Computed values

Within r²SCAN+rVV10, Ag2AuSbSe4 in I-4 is found to have a Bader partial charge averaged over Ag sites of 0.33 e, a Bader partial charge averaged over Au sites of 0.05 e, a Bader partial charge averaged over Sb sites of 1.11 e and a Bader partial charge averaged over Se sites of -0.46 e.